Relaxed structures from a DFT study of these cases:
- the Al-Ti pair (Al on Mo's site and Ti on Mo's site) in Mo (Im-3m); 108-site supercell
- Al on Mo's site in Mo (Im-3m); 108-site supercell
- Ti on Mo's site in Mo (Im-3m); 108-site supercell

They can include metastable forms, forms that only their symmetry keeps from distorting, and reference structures, such as a clean host or a free molecule. Many lattices were held, and may come from another functional. Learned potentials proposed many of the starting structures, and made any amorphous part.

A supercell with Al in place of Mo and Ti in place of Mo (1 Al, 106 Mo and 1 Ti atoms), relaxed in r2SCAN:
108
Lattice="0 -9.4647 -9.4647 9.4647 -9.4647 0 -9.4647 -9.4647 0" pbc="T T T"
Mo -6.312 -18.927 -9.461
Mo 3.155 -18.929 -9.46
Mo -6.307 -15.774 -9.464
Mo 0.001 -15.775 -9.463
Mo 0 -9.467 -9.464
Al -1.573 -23.666 -7.883
Mo 1.537 -23.661 -7.888
Mo -4.744 -20.495 -7.886
Mo -1.57 -20.537 -7.88
Mo 1.583 -20.504 -7.888
Mo 4.732 -20.507 -7.889
Mo -7.882 -17.357 -7.889
Mo -1.578 -17.36 -7.888
Mo 1.576 -17.35 -7.89
Mo 4.729 -17.358 -7.888
Mo -4.732 -17.348 -7.889
Mo 7.887 -17.311 -7.888
Mo -4.743 -14.196 -7.888
Mo -1.578 -14.197 -7.888
Mo 1.585 -14.196 -7.888
Mo 4.762 -14.204 -7.88
Mo -1.578 -11.031 -7.888
Mo 1.574 -11.043 -7.889
Mo 0.021 -22.073 -6.288
Mo -6.305 -18.934 -6.317
Mo -3.154 -18.927 -6.309
Mo -0.005 -18.933 -6.315
Mo 3.154 -18.928 -6.309
Mo -6.306 -15.777 -6.307
Mo -3.153 -15.775 -6.309
Mo 0.003 -15.777 -6.307
Mo 3.158 -15.769 -6.315
Mo 6.299 -15.796 -6.288
Mo -6.307 -12.621 -6.31
Mo -3.154 -12.62 -6.31
Mo 0.001 -12.622 -6.309
Mo 3.153 -12.62 -6.309
Mo 6.294 -12.604 -6.3
Mo -3.154 -9.467 -6.31
Mo 0.002 -9.468 -6.307
Mo 0.018 -6.328 -6.292
Mo 7.887 -14.196 -4.773
Mo -1.578 -20.504 -4.726
Mo 1.574 -20.51 -4.736
Mo -4.735 -17.354 -4.731
Mo -1.581 -17.35 -4.734
Mo 1.578 -17.353 -4.732
Mo 4.736 -17.348 -4.736
Mo -7.882 -14.195 -4.727
Mo -4.732 -14.196 -4.736
Mo -1.578 -14.196 -4.724
Mo 1.576 -14.194 -4.734
Mo 4.729 -14.196 -4.726
Mo -4.736 -11.038 -4.737
Mo -1.579 -11.043 -4.736
Mo 1.579 -11.039 -4.731
Mo 4.735 -11.044 -4.733
Mo -1.58 -7.893 -4.727
Mo 1.573 -7.883 -4.737
Mo -3.15 -18.929 -3.155
Mo 0.001 -18.928 -3.156
Mo -3.154 -15.775 -3.157
Mo -0.005 -15.769 -3.152
Mo 3.154 -15.776 -3.156
Mo -6.312 -12.623 -3.157
Mo 0 -12.62 -3.157
Mo 3.155 -12.624 -3.155
Mo 6.31 -12.62 -3.153
Mo -3.151 -9.462 -3.157
Mo 3.154 -9.464 -3.155
Mo -3.154 -6.31 -3.152
Mo 0.002 -6.312 -3.151
Mo 0 -3.156 -3.152
Mo -6.305 -15.768 -3.15
Mo -3.155 -12.62 -3.148
Mo -6.3 -9.474 -3.145
Mo -0.007 -9.47 -3.15
Mo -1.578 -17.358 -1.581
Mo 1.574 -17.348 -1.574
Mo -4.744 -14.198 -1.589
Mo 1.583 -14.196 -1.581
Mo 4.732 -14.195 -1.578
Mo -7.892 -11.038 -1.581
Mo -4.746 -11.028 -1.591
Mo -1.576 -11.03 -1.589
Mo 1.577 -11.044 -1.575
Mo 4.728 -11.038 -1.582
Mo 7.885 -11.042 -1.578
Mo -4.736 -7.883 -1.581
Mo -1.579 -7.884 -1.577
Mo 1.579 -7.889 -1.58
Mo 4.735 -7.887 -1.575
Mo -1.578 -4.732 -1.588
Mo 1.574 -4.731 -1.577
Mo -1.57 -14.204 -1.547
Mo 0.021 -15.796 -0.011
Mo -6.303 -12.62 0
Ti -3.175 -12.599 -0.02
Mo 0.01 -12.604 -0.016
Mo 3.157 -12.62 0.001
Mo -3.155 -9.472 0
Mo 0 -9.463 0.001
Mo 6.31 -9.467 0.001
Mo -3.154 -6.309 0.001
Mo 3.153 -6.31 0.001
Mo 6.294 -6.32 -0.016
Mo -3.155 -3.154 0
Mo -0.001 -3.155 0.001

A supercell with Al in place of Mo and Ti in place of Mo (1 Al, 106 Mo and 1 Ti atoms), relaxed in r2SCAN:
108
Lattice="0 -9.4647 -9.4647 9.4647 -9.4647 0 -9.4647 -9.4647 0" pbc="T T T"
Mo -6.31 -18.929 -9.463
Mo 3.155 -18.929 -9.463
Al -1.577 -23.662 -7.9
Mo 1.538 -23.662 -7.886
Mo -4.732 -20.507 -7.893
Mo -1.577 -20.547 -7.886
Mo 1.577 -20.507 -7.893
Mo 4.731 -20.506 -7.886
Mo -7.887 -17.352 -7.893
Mo -4.734 -17.353 -7.886
Mo -1.577 -17.363 -7.887
Mo 1.579 -17.353 -7.886
Mo 4.732 -17.352 -7.893
Mo 7.887 -17.312 -7.886
Mo -4.743 -14.197 -7.887
Mo -1.577 -14.197 -7.888
Mo 1.588 -14.197 -7.887
Mo 4.772 -14.197 -7.886
Mo -1.577 -11.031 -7.887
Mo 1.579 -11.041 -7.886
Mo 0.016 -22.068 -6.291
Mo -3.153 -18.927 -6.31
Mo -0.002 -18.927 -6.31
Mo 3.155 -18.929 -6.311
Mo -6.308 -15.773 -6.31
Mo -3.154 -15.774 -6.312
Mo -0.001 -15.774 -6.312
Mo 3.153 -15.773 -6.31
Mo 6.294 -15.79 -6.291
Mo -6.308 -12.621 -6.31
Mo -3.154 -12.62 -6.312
Mo -0.001 -12.62 -6.312
Mo 3.153 -12.621 -6.31
Mo 6.294 -12.604 -6.291
Mo -3.153 -9.467 -6.31
Mo -0.002 -9.467 -6.31
Mo 3.155 -9.465 -6.311
Mo 0.016 -6.326 -6.291
Mo 7.887 -14.197 -4.772
Mo -1.577 -20.502 -4.728
Mo 1.577 -20.507 -4.736
Mo -4.731 -17.351 -4.727
Mo -1.577 -17.352 -4.734
Mo 1.576 -17.351 -4.727
Mo 4.733 -17.352 -4.736
Mo -7.883 -14.197 -4.728
Mo -4.733 -14.197 -4.734
Mo -1.577 -14.197 -4.718
Mo 1.578 -14.197 -4.734
Mo 4.728 -14.197 -4.728
Mo -4.731 -11.043 -4.727
Mo -1.577 -11.042 -4.734
Mo 1.576 -11.043 -4.727
Mo 4.733 -11.043 -4.736
Mo -1.577 -7.892 -4.728
Mo 1.577 -7.887 -4.736
Mo -0.004 -18.932 -3.154
Mo -3.16 -15.779 -3.161
Mo 0.005 -15.779 -3.161
Mo 3.157 -15.771 -3.154
Mo -6.312 -12.623 -3.154
Mo -3.16 -12.615 -3.161
Mo 0.005 -12.615 -3.161
Mo 3.157 -12.623 -3.154
Mo 6.311 -12.621 -3.153
Mo -6.31 -9.465 -3.153
Mo -3.151 -9.462 -3.154
Mo -0.004 -9.462 -3.154
Mo 3.155 -9.465 -3.153
Mo 6.313 -9.467 -3.154
Mo -3.154 -6.309 -3.153
Mo -0.001 -6.309 -3.153
Mo 3.153 -6.306 -3.154
Mo -0.001 -3.156 -3.153
Mo 1.576 -17.35 -1.576
Mo -1.577 -17.345 -1.58
Mo -4.726 -14.197 -1.58
Mo 1.571 -14.197 -1.58
Mo 4.732 -14.197 -1.577
Mo -7.884 -11.039 -1.581
Mo -4.731 -11.044 -1.576
Mo -1.577 -11.049 -1.58
Mo 1.576 -11.044 -1.576
Mo 4.729 -11.039 -1.581
Mo 7.887 -11.041 -1.577
Mo -4.736 -7.89 -1.581
Mo -1.577 -7.888 -1.577
Mo 1.581 -7.89 -1.581
Mo 4.734 -7.886 -1.576
Mo -1.577 -4.732 -1.588
Mo 1.578 -4.732 -1.577
Ti -1.577 -14.197 -1.533
Mo 0.029 -15.803 -0.005
Mo -3.184 -12.591 -0.005
Mo 0.029 -12.591 -0.005
Mo 3.16 -12.621 0
Mo -3.153 -9.46 0
Mo -0.002 -9.46 0
Mo 6.311 -9.47 0
Mo -6.305 -6.308 0
Mo -3.154 -6.309 0
Mo -0.001 -6.309 0
Mo 3.15 -6.308 0
Mo 6.281 -6.339 -0.005
Mo -3.154 -3.155 0
Mo -0.001 -3.155 0
Mo 3.15 -3.156 0
Mo -0.002 -0.005 0

A supercell with Al in place of Mo and Ti in place of Mo (1 Al, 106 Mo and 1 Ti atoms), relaxed in r2SCAN:
108
Lattice="0 -9.4647 -9.4647 9.4647 -9.4647 0 -9.4647 -9.4647 0" pbc="T T T"
Mo 0.001 -18.929 -9.464
Mo 3.155 -18.929 -9.462
Mo -6.308 -15.772 -9.463
Mo -3.156 -15.772 -9.464
Mo 0 -15.774 -9.463
Mo 3.155 -15.775 -9.464
Mo -0.002 -12.619 -9.464
Mo -0.003 -9.467 -9.463
Al -1.579 -23.66 -7.887
Mo 1.538 -23.663 -7.887
Ti -4.738 -20.501 -7.887
Mo -1.589 -20.549 -7.887
Mo 1.581 -20.503 -7.887
Mo 4.732 -20.507 -7.887
Mo -7.884 -17.355 -7.887
Mo -4.732 -17.36 -7.887
Mo -1.576 -17.361 -7.887
Mo 1.577 -17.352 -7.887
Mo 4.729 -17.355 -7.887
Mo 7.888 -17.312 -7.887
Mo -4.742 -14.197 -7.887
Mo -1.577 -14.197 -7.887
Mo 1.587 -14.198 -7.887
Mo 4.774 -14.186 -7.887
Mo -1.577 -11.032 -7.887
Mo 1.586 -11.042 -7.887
Mo 0.02 -22.068 -6.294
Mo -3.148 -18.92 -6.303
Mo 0.001 -18.929 -6.311
Mo 3.155 -18.929 -6.313
Mo -6.308 -15.772 -6.311
Mo -3.156 -15.772 -6.311
Mo 0 -15.774 -6.311
Mo 3.155 -15.775 -6.311
Mo 6.293 -15.794 -6.294
Mo -6.308 -12.62 -6.31
Mo -3.155 -12.62 -6.311
Mo -0.002 -12.619 -6.311
Mo 3.145 -12.627 -6.303
Mo 6.301 -12.611 -6.284
Mo -3.154 -9.466 -6.31
Mo -0.003 -9.467 -6.311
Mo 3.147 -9.457 -6.304
Mo 0.017 -6.327 -6.294
Mo 7.882 -14.192 -4.775
Mo -1.577 -20.503 -4.727
Mo 1.573 -20.51 -4.735
Mo -4.736 -17.354 -4.728
Mo -1.583 -17.357 -4.738
Mo 1.579 -17.353 -4.727
Mo 4.736 -17.348 -4.735
Mo -7.886 -14.199 -4.727
Mo -4.732 -14.198 -4.733
Mo -1.575 -14.2 -4.722
Mo 1.582 -14.192 -4.738
Mo 4.729 -14.197 -4.727
Mo -4.736 -11.038 -4.73
Mo -1.577 -11.042 -4.733
Mo 1.579 -11.039 -4.728
Mo 4.735 -11.044 -4.742
Mo -1.575 -7.888 -4.727
Mo 1.579 -7.889 -4.741
Mo -0.003 -18.931 -3.155
Mo -6.309 -15.772 -3.155
Mo -3.156 -15.774 -3.157
Mo -0.001 -15.774 -3.156
Mo 3.156 -15.772 -3.155
Mo -6.31 -12.622 -3.157
Mo -3.155 -12.62 -3.158
Mo -0.001 -12.619 -3.157
Mo 3.155 -12.622 -3.153
Mo 6.31 -12.62 -3.151
Mo -6.309 -9.466 -3.157
Mo -3.152 -9.465 -3.157
Mo -0.003 -9.466 -3.155
Mo 3.156 -9.466 -3.153
Mo 6.312 -9.465 -3.153
Mo -3.156 -6.309 -3.153
Mo -0.001 -6.309 -3.154
Mo -0.001 -3.154 -3.153
Mo -1.575 -17.353 -1.583
Mo 1.579 -17.354 -1.569
Mo -4.736 -14.197 -1.582
Mo 1.579 -14.199 -1.583
Mo 4.732 -14.198 -1.577
Mo -7.886 -11.039 -1.582
Mo -4.73 -11.044 -1.568
Mo -1.577 -11.039 -1.582
Mo 1.573 -11.045 -1.575
Mo 4.729 -11.038 -1.58
Mo 7.888 -11.042 -1.577
Mo -4.736 -7.889 -1.582
Mo -1.583 -7.892 -1.572
Mo 1.579 -7.888 -1.583
Mo 4.736 -7.883 -1.575
Mo -1.575 -4.735 -1.588
Mo 1.582 -4.727 -1.572
Mo -1.582 -14.192 -1.535
Mo 0.017 -15.792 -0.016
Mo -3.164 -12.611 -0.026
Mo 0.02 -12.603 -0.016
Mo 3.156 -12.62 0.001
Mo -6.318 -9.457 -0.006
Mo -3.148 -9.455 -0.007
Mo 6.31 -9.466 0.001
Mo 6.293 -6.329 -0.016
Mo -3.155 -3.155 0.001
Mo 3.145 -3.162 -0.007

A supercell with Al in place of Mo and Ti in place of Mo (1 Al, 106 Mo and 1 Ti atoms), relaxed in r2SCAN:
108
Lattice="0 -9.4647 -9.4647 9.4647 -9.4647 0 -9.4647 -9.4647 0" pbc="T T T"
Mo -3.157 -18.926 -9.463
Mo 3.157 -18.927 -9.46
Mo -6.307 -15.776 -9.463
Mo 3.155 -12.621 -9.463
Mo -0.001 -9.465 -9.463
Al -1.579 -23.663 -7.888
Mo 1.537 -23.661 -7.888
Mo -4.736 -20.505 -7.887
Mo -1.577 -20.547 -7.888
Mo 1.58 -20.504 -7.889
Mo 4.733 -20.509 -7.887
Mo -7.885 -17.356 -7.887
Mo -4.732 -17.351 -7.887
Mo -1.576 -17.362 -7.887
Mo 1.576 -17.352 -7.887
Mo 4.729 -17.356 -7.887
Mo 7.889 -17.312 -7.887
Mo -4.742 -14.196 -7.887
Mo -1.577 -14.197 -7.885
Mo 1.586 -14.197 -7.884
Mo 4.772 -14.196 -7.887
Mo -1.577 -11.033 -7.884
Mo 1.577 -11.043 -7.885
Mo 0.013 -22.071 -6.287
Mo -6.308 -18.927 -6.316
Mo -3.149 -18.932 -6.305
Mo -0.001 -18.928 -6.312
Mo 3.149 -18.935 -6.308
Mo 6.307 -18.93 -6.313
Mo -6.313 -15.769 -6.305
Mo -3.157 -15.776 -6.312
Mo -0.001 -15.775 -6.311
Mo 3.154 -15.777 -6.313
Mo 6.295 -15.789 -6.29
Mo -6.308 -12.62 -6.312
Mo -3.156 -12.621 -6.311
Mo 0 -12.62 -6.311
Mo 3.153 -12.621 -6.311
Mo 6.292 -12.603 -6.295
Mo -0.001 -9.466 -6.311
Mo 0.016 -6.328 -6.295
Mo 7.883 -14.202 -4.778
Mo -1.584 -20.495 -4.736
Mo 1.583 -20.501 -4.741
Mo -4.736 -17.355 -4.727
Mo 1.581 -17.353 -4.728
Mo -1.577 -17.349 -4.731
Mo 4.736 -17.348 -4.734
Mo -7.876 -14.204 -4.736
Mo -4.729 -14.196 -4.731
Mo -1.577 -14.196 -4.722
Mo 1.578 -14.196 -4.732
Mo 4.728 -14.197 -4.728
Mo -4.733 -11.039 -4.728
Mo -1.577 -11.042 -4.732
Mo 1.581 -11.038 -4.729
Mo 4.734 -11.046 -4.735
Mo -1.577 -7.892 -4.728
Mo 1.574 -7.886 -4.735
Mo -3.153 -18.928 -3.155
Mo -0.003 -18.938 -3.155
Mo -6.309 -15.773 -3.155
Mo -3.155 -15.774 -3.156
Mo 0 -15.774 -3.157
Mo 3.155 -15.772 -3.155
Mo -6.319 -12.623 -3.155
Mo -3.154 -12.62 -3.157
Mo 0 -12.62 -3.157
Mo 3.155 -12.623 -3.155
Mo 6.319 -12.62 -3.154
Mo -6.309 -9.464 -3.155
Mo -3.152 -9.464 -3.155
Mo -0.003 -9.464 -3.155
Mo 3.155 -9.464 -3.155
Mo -3.155 -6.31 -3.154
Mo -0.001 -6.301 -3.154
Ti 0 -3.155 -3.155
Mo -1.576 -17.354 -1.582
Mo 1.574 -17.347 -1.575
Mo -4.734 -14.195 -1.582
Mo 1.581 -14.196 -1.581
Mo 4.73 -14.196 -1.577
Mo -7.875 -11.03 -1.571
Mo -4.727 -11.046 -1.575
Mo -1.577 -11.038 -1.581
Mo 1.575 -11.045 -1.574
Mo 4.727 -11.039 -1.58
Mo 7.881 -11.034 -1.569
Mo -4.736 -7.891 -1.582
Mo -1.576 -7.889 -1.577
Mo 1.58 -7.892 -1.58
Mo 4.736 -7.883 -1.575
Mo -1.585 -4.74 -1.578
Mo 1.585 -4.739 -1.569
Mo -1.577 -14.197 -1.538
Mo 0.016 -15.792 -0.017
Mo -3.173 -12.604 -0.017
Mo 0.017 -12.603 -0.017
Mo 3.157 -12.621 0.001
Mo -6.316 -9.471 -0.003
Mo -0.001 -9.463 0.001
Mo 6.315 -9.471 -0.004
Mo -3.15 -6.305 -0.005
Mo -0.001 -6.311 0.001
Mo 3.149 -6.305 -0.004
Mo 6.29 -6.33 -0.017
Mo -3.156 -3.155 0.001
Mo -0.001 -3.155 -0.009
